Ru(0001) (bare) against a-Si3N4 terminated by NH2 at 4.3 per nm² and NH at 4.3 per nm², initial uptake of bis(ethylcyclopentadienyl)ruthenium after the inhibitor 1,3-dimethylimidazol-2-ylidene (100 Pa; a full layer wherever it stays), p_precursor = 10 Pa by transition-state theory on rev-vdW-DF2//r2SCAN+rVV10 (no better than guessing on published processes) (remark: this method missed its lab check on sticking probabilities; first steps on ideal surfaces, not a film's selectivity; one patch of a glass that a learned potential made; the slab has a lower form; this approach missed its lab check on selectivity; uptake on Ru(0001) is rough; uptake on Si3N4 is rough) → log10 of the uptake rate on Ru(0001) over that on Si3N4 (150 °C) -7.3, log10 of the uptake rate on Ru(0001) over that on Si3N4 (250 °C) -6.0, log10 of the uptake rate on Ru(0001) over that on Si3N4 (350 °C) -5.0